- CdOI2 in Pc, ISPIN = 1: r2SCAN+rVV10 E_f -0.7 eV per atom
- BeF2 in Ia-3d: r2SCAN0 E_f -3.6 eV per atom; vs lab value: BeF2 (phase not stated): formation enthalpy = -1027 kJ/mol (298 K)
- zinc scandium chromium oxide ZnSc2CrO6 in P-1: r2SCAN+U E_f -2.9 eV per atom
- AgGaS2 in P42/mbc: DFT-r2SCAN E_f -0.6 eV per atom; vs lab value: AgGaS2 (I-42d): formation enthalpy = -302.8 kJ/mol (298 K, EMF)
- thallium indium tantalum sulfide Tl2InTaS5 in P-1: DFT-r2SCAN E_f -0.8 eV per atom
- Cr2(CN2)3 in R-3c: DFT-r2SCAN E_f -0.3 eV per atom
- HoGaBr6 in P-1: r2SCAN+rVV10 E_f -1.5 eV per atom
- rhenium palladium phosphide RePdP2 in P2_1/m: r2SCAN+rVV10 E_f -0.4 eV per atom
- barium lanthanum nickel arsenide Ba2La2NiAs4 in P2_1/c: DFT-r2SCAN E_f -1.3 eV per atom
- ThCr2Si2-type BaRu2As2: DFT-r2SCAN E_f -0.8 eV per atom
- strontium magnesium oxide SrMg2O3 in Pmmn: r2SCAN+rVV10 E_f -3.0 eV per atom
- CrIr2 in I4/mmm: DFT-r2SCAN E_f -0.2 eV per atom
- niobium germanide NbGe6 in P3: DFT-r2SCAN E_f 0.0 eV per atom
- iridium sesquioxide (Ir2O3) in Imma: DFT-r2SCAN E_f -0.5 eV per atom
- Hf-Fe-Rh compound HfFeRh2 in Fm-3m: DFT-r2SCAN E_f -0.6 eV per atom
- B3C3N2 in P-4m2: DFT-r2SCAN E_f -0.5 eV per atom
- Cs10MoAs14O3SI2 in P1, no spin: r2SCAN+rVV10 E_f -1.0 eV per atom
- copper chromium selenide Cu4CrSe5 in P4/mmm: r2SCAN+rVV10 E_f -0.1 eV per atom
- barium iron iridium arsenide Ba2Fe3IrAs4 in C222: DFT-PBEsol E_f -0.6 eV per atom
- manganese chromium vanadium oxide MnCrVO6 in Pc: r2SCAN+U E_f -2.2 eV per atom
- Ti7Mn8ZnH2 in Cmmm: DFT-r2SCAN E_f -0.1 eV per atom
- Ir-Ag compound IrAg in P-3m1: DFT-r2SCAN E_f 0.0 eV per atom
- Mn-Ni-Zn compound Mn4Ni7Zn in P4/mmm: DFT-r2SCAN E_f -0.2 eV per atom
- sodium terbium hafnium oxide Na3TbHfO5 in P-1: DFT-r2SCAN E_f -2.9 eV per atom
- barium copper iron fluoride BaCuFeF6 in Pnma: r2SCAN+U E_f -2.8 eV per atom
- Ba3In4O9 in R32: DFT-r2SCAN E_f -2.2 eV per atom
- magnesium beryllium oxide Mg3BeO4 in P1: DFT-HSE06 E_f -2.8 eV per atom
- silver titanium tungsten oxide Ag2TiWO6 in P-1, ISPIN = 1: DFT-r2SCAN E_f -1.9 eV per atom
- HfNi6Si in P4/mmm: DFT-r2SCAN E_f -0.4 eV per atom
- TaCrC in P4/nmm: DFT-r2SCAN E_f -0.4 eV per atom
- Fe-Co-Ir compound Fe3CoIr2 in Cmmm: DFT-r2SCAN E_f -0.1 eV per atom
- BeTa2O6 in R32: DFT-r2SCAN E_f -3.0 eV per atom